Calculated properties

- MgIn₂Se₄ [Fd3̄m]: r²SCAN (∂E_g/∂T)_V at T ≈ 300 K (fixed cell, r²SCAN phonons) -0.447 meV/K
- ThH₂Br₂ [P3̄m1]: r²SCAN (∂E_g/∂T)_V at T ≈ 300 K (fixed cell, r²SCAN phonons) -0.860 meV/K